* Na4RuPtSb4 (C2/m): DFT-r2SCAN theoretical energy gap 0.0 eV